{"compound": "CsNdHgTe3", "space_group": "Cmcm", "method": "r2SCAN+rVV10", "volume [Å³ per atom]": 37.9}
{"compound": "ScV2O4", "space_group": "I41/amd", "method": "r2SCAN+U with the gap of HSE06, with independent particles", "Im(ñ) of the film at 365 nm": 0.32, "Re(ñ) of the film at 365 nm": 2.36}
{"compound": "LiCdGaS3 (lithium cadmium gallium sulfide)", "space_group": "Cm, monoclinic", "method": "DFT-HSE06", "magnetic moment per atom [μ_B/atom]": 0.00}
{"compound": "S12A7 (Sr12Al14O33)", "space_group": "I-4, tetragonal", "method": "r2SCAN+rVV10", "ΔH_f [eV/atom]": -3.29}
{"compound": "AgCuSnTe3 (silver copper tin telluride)", "space_group": "P2_1/m, monoclinic", "method": "r2SCAN+rVV10", "volume [Å³ per atom]": 26.0}
{"compound": "AgAl5S8", "space_group": "F-43m", "method": "DFT-r2SCAN", "B_0 [GPa]": 92}
{"compound": "CdI2-type hafnium(IV) telluride", "method": "HSE06 with spin-orbit coupling", "HSE06+SOC band gap [eV]": 0.00, "E_inv (HSE06, negative for inverted bands) [eV]": 0.49}
{"compound": "Sc-Pd compound Sc3Pd5", "space_group": "Cmmm, orthorhombic", "method": "DFT-r2SCAN", "shear modulus [GPa]": 27, "E [GPa]": 77}